formula	space group	case	theory	electron work function [eV]
V2Ru	Cmcm	(001) surface, 4.2 Å film	DFT (PBEsol)	4.56